Calculated properties

crystal & case & theory & result \\
\hline
uncharged aqueous species [Ru(NO$_{3}$)$_{2}$(H$_{2}$O)$_{4}$] & octahedral, singlet, ligand bound by 2 O; ligand, in any protonation state: nitrate & B3LYP-D4/C-PCM with no outer waters & bond distance d(O–H) for the H with the most positive atomic charge 0.972 Å; zero-point energy 352.5 kJ/mol; coordination number of Ru 6 \\
uncharged aqueous species [Ba(C$_{6}$H$_{4}$O$_{2}$)(H$_{2}$O)$_{6}$] & distorted dodecahedral, singlet, ligand bound by 2 phenolic O; ligand, in any protonation state: catecholate & B3LYP-D4/C-PCM with no outer waters & bond distance d(O–H) for the H with the most positive atomic charge 0.970 Å; zero-point energy 588.4 kJ/mol; coordination number of Ba 8 \\
aqueous [VCl5(H2O)]⁻ & octahedral, doublet & B3LYP-D4/C-PCM with no outer waters & bond distance d(O–H) for the H with the most positive atomic charge 0.972 Å; zero-point energy 81.1 kJ/mol; coordination number of V 6 \\